{"compound": "chlorine atom bound to the bare ruthenium(10-10) surface", "system": "coverage 1.09 per nm²", "method": "RPBE", "remark": "the same calculation in r2SCAN+rVV10 missed its lab check", "Ead (negative values indicate attraction to the surface) [eV]": -3.53, "binding energy relative to ½ Cl2 (negative = more stable than ½ Cl2) [eV]": -2.23}
{"compound": "trisilylamine adsorbed on bare anatase TiO2(101)", "system": "coverage 0.86 per nm², intact", "method": "RPBE-D3//r2SCAN+rVV10", "remark": "not checked against measurements; at best metastable, as a reacted form is lower in r2SCAN+rVV10", "Ead (negative values indicate attraction to the surface) [eV]": -0.88}
{"compound": "trimethylaluminium on clean In0.5Ga0.5As(110)", "system": "coverage 0.69 per nm², intact", "method": "r2SCAN+rVV10", "remark": "this method missed its lab check; the alloy is an ordered stand-in; counts from the monomer, though the vapour can be largely dimers", "Ead (negative values indicate attraction to the surface) [eV]": -1.28}
{"compound": "SiH3 adsorption complex on clean Ir(111)", "system": "coverage 0.98 per nm², intact", "method": "vdW-DF2", "remark": "the same calculation in r2SCAN+rVV10 missed its lab check; at best metastable, as a reacted form is lower in r2SCAN+rVV10", "Ead (negative values indicate attraction to the surface) [eV]": -2.35}
{"compound": "tmeda adsorbed on Ni/Si-terminated NiSi(111)", "system": "tmeda: tetramethylethylenediamine", "method": "rev-vdW-DF2", "remark": "this method missed its lab check", "adsorption energy, with more negative values meaning stronger binding [eV]": -1.73, "formation energy E_f with respect to gaseous CH4, NH3 and H2 [eV]": 4.02}
{"compound": "Si2Cl6 on O-capped TiN(111), one full O layer on the next layer's N sites", "system": "coverage 1.08 per nm², intact", "method": "r2SCAN+rVV10", "remark": "not checked against measurements; an idealized termination", "Ead (negative values indicate attraction to the surface) [eV]": -0.56}
{"compound": "EtNH2 adsorbed on bare α-Al2O3(0001)", "system": "coverage 0.73 per nm², intact", "method": "HSE06-D3//r2SCAN+rVV10", "Ead (negative values indicate attraction to the surface) [eV]": -2.21}
{"compound": "HCHO surface species on tetragonal MoSi2(110) with Mo and Si in the outermost layer", "method": "r2SCAN+rVV10//rev-vdW-DF2", "remark": "the same calculation in rev-vdW-DF2 missed its lab check", "adsorption energy, with more negative values meaning stronger binding [eV]": -2.19, "formation energy E_f with respect to gaseous CH4, H2O and H2 [eV]": 0.42}
{"compound": "cyclo[C(CH3)(SiI3)CHCHCHCH] adsorbate on PtSi(011) with Si termination (axes b < a < c)", "method": "optB88-vdW//rev-vdW-DF2", "remark": "the same calculation in rev-vdW-DF2 missed its lab check", "adsorption energy, with more negative values meaning stronger binding [eV]": -1.90, "ΔE_form (ref. CH4(g), SiH4(g), HI(g), H2(g)) [eV]": 2.39}
{"compound": "HF on the GaN(0001) surface with 3/4 ML NH2 and 1/4 ML NH3 on the top Ga atoms", "system": "coverage 0.95 per nm², intact", "method": "RPA+rSE@PBEsol//r2SCAN+rVV10", "remark": "not checked against measurements; the slab has an unscreened polarization field; at best metastable, as a reacted form is lower in r2SCAN+rVV10", "Ead (negative values indicate attraction to the surface) [eV]": -0.42}
{"compound": "Si(nPr)Cl3 adsorbed on α-cristobalite SiO2(101) with 2.4 OSiMe3 and 2.4 OH per nm²", "system": "coverage 0.61 per nm², intact", "method": "rev-vdW-DF2//r2SCAN+rVV10", "remark": "not checked against measurements; one of several forms of this termination", "Ead (negative values indicate attraction to the surface) [eV]": -0.51}
{"compound": "dicobalt hexacarbonyl tert-butylacetylene adsorbed on Si(111), with one CH3 on each top Si atom", "system": "coverage 0.87 per nm², intact", "method": "ωB97M-V//r2SCAN+rVV10", "remark": "not checked against measurements", "Ead (negative values indicate attraction to the surface) [eV]": -0.81}
{"compound": "CH2CHCCH adsorbed on Al-terminated Al3Ta(110)", "method": "rev-vdW-DF2", "remark": "this method missed its lab check", "adsorption energy, with more negative values meaning stronger binding [eV]": -2.15, "formation energy ΔEf with respect to gaseous CH4 and H2 [eV]": 4.75}
{"compound": "Co/Si-terminated CoSi(100) with adsorbed SiI4", "method": "r2SCAN+rVV10//rev-vdW-DF2", "remark": "the same calculation in rev-vdW-DF2 missed its lab check; an adsorbate has partly split; the slab's lower magnetic state isn't used", "adsorption energy, with more negative values meaning stronger binding [eV]": -3.54, "formation energy E_f with respect to gaseous HI, SiH4 and H2 [eV]": -6.30}
{"compound": "HfCp(NMe2)3 adsorbed on bare bixbyite In2O3(111)", "system": "coverage 0.56 per nm², intact", "method": "ωB97M-V//r2SCAN+rVV10", "remark": "not checked against measurements", "Ead (negative values indicate attraction to the surface) [eV]": -2.87}
{"compound": "B2H6 on mixed F/NH-terminated β-Si3N4(0001), 6.0 F and 6.0 NH per nm²", "system": "coverage 0.67 per nm², intact", "method": "ωB97M-V//r2SCAN+rVV10", "remark": "not checked against measurements", "Ead (negative values indicate attraction to the surface) [eV]": -0.32}
{"compound": "SiH2I2 on amorphous InGaZnO4 with 6.9 OH/nm²", "system": "coverage 0.86 per nm², intact", "method": "r2SCAN+rVV10", "remark": "not checked against measurements; one small patch, and a learned potential made the glass; the surface is metastable, as it has a lower form; at best metastable, as a reacted form is lower in r2SCAN+rVV10", "Ead (negative values indicate attraction to the surface) [eV]": -0.91}
{"compound": "methyl alcohol adsorbed on an uncovered aluminum (111) surface", "system": "coverage 0.91 per nm², intact", "method": "RPBE", "remark": "the same calculation in r2SCAN+rVV10 missed its lab check", "Ead (negative values indicate attraction to the surface) [eV]": -0.11}
{"compound": "HBr adsorbed on Mo(110) with an Br precoverage of 3.6 nm⁻²", "system": "1.12 nm² cell", "method": "rev-vdW-DF2", "remark": "this method missed its lab check on clean surfaces", "adsorption energy, with more negative values meaning stronger binding [eV]": -0.53, "adsorption energy penalty vs. the clean surface (positive = weaker binding) [eV]": -0.01}
{"compound": "Cu(hfac)(vtms) adsorbed on Al-terminated θ-CuAl2(001)", "system": "hfac: hexafluoroacetylacetonate, vtms: vinyltrimethylsilane, SiC5H12", "method": "r2SCAN+rVV10//rev-vdW-DF2", "remark": "the same calculation in rev-vdW-DF2 missed its lab check", "adsorption energy, with more negative values meaning stronger binding [eV]": -3.55, "formation energy (against Cu(s), CH4(g), SiH4(g), H2O(g), HF(g) and H2(g)) [eV]": 10.48}
{"compound": "SiCl2 adsorbed on monolayer MoS2 (freestanding)", "system": "coverage 0.72 per nm², intact", "method": "ωB97M-V//r2SCAN+rVV10", "remark": "not checked against measurements", "Ead (negative values indicate attraction to the surface) [eV]": -0.45}
{"compound": "HexSH adsorbed on bare α-MoO3(010)", "system": "coverage 0.77 per nm², intact", "method": "r2SCAN+rVV10", "remark": "not checked against measurements; the gap nearly closes, so it's sensitive to the cell and method", "Ead (negative values indicate attraction to the surface) [eV]": -0.56}
{"compound": "Si(OEt)4 adsorbed on bare Cu(111)", "system": "coverage 0.67 per nm², intact", "method": "rev-vdW-DF2", "remark": "the same calculation in r2SCAN+rVV10 missed its lab check", "Ead (negative values indicate attraction to the surface) [eV]": -0.97}
{"compound": "Mo(C6H6)2 adsorbed on bare Cu2O(111)", "system": "coverage 0.81 per nm², intact", "method": "ωB97M-V//r2SCAN+rVV10", "remark": "not checked against measurements; at best metastable, as a reacted form is lower in r2SCAN+rVV10", "Ead (negative values indicate attraction to the surface) [eV]": -1.31}